{"compound": "Sr2TiNbO6", "space_group": "I4/m, #87", "method": "PBEsol", "density of states within about 0.2 eV of the Fermi level [states/eV per atom]": 0.221}
{"compound": "In2O", "space_group": "Pn-3m", "system": "at 2 GPa", "method": "LDA", "density of states within about 0.2 eV of the Fermi level [states/eV per atom]": 0.504}
{"compound": "rock salt WN", "method": "r2SCAN+SOC", "density of states within about 0.2 eV of the Fermi level [states/eV per atom]": 0.664, "energy relative to the WC type structure [meV/atom]": 460.5}
{"compound": "Al3P2As", "space_group": "P-3m1", "system": "+3% biaxial strain in the (0001) plane, other dimensions held", "method": "PBEsol", "density of states within about 0.2 eV of the Fermi level [states/eV per atom]": 0.349, "energy relative to the unstrained cell [meV/atom]": 20.46, "mean in-plane stress, positive in tension [GPa]": 6.143}
{"compound": "Re3V3Pt2", "space_group": "P-6m2", "system": "on the lattice of Re3Mn3Pt2", "method": "revTPSS", "density of states within about 0.2 eV of the Fermi level [states/eV per atom]": 1.082}
{"compound": "NbMoN2", "space_group": "R-3m, #166", "method": "r2SCAN+rVV10", "density of states within about 0.2 eV of the Fermi level [states/eV per atom]": 0.627, "mean Fermi velocity [10⁵ m/s]": 5.701}
{"compound": "TiVCu3In3", "space_group": "P4mm", "method": "PBE", "density of states within about 0.2 eV of the Fermi level [states/eV per atom]": 0.730}
{"compound": "NiCu2Zn", "space_group": "P4/mmm, #123", "system": "+0.8% [110] uniaxial strain", "method": "optB88-vdW", "density of states within about 0.2 eV of the Fermi level [states/eV per atom]": 0.280, "mean Fermi velocity [10⁵ m/s]": 6.447}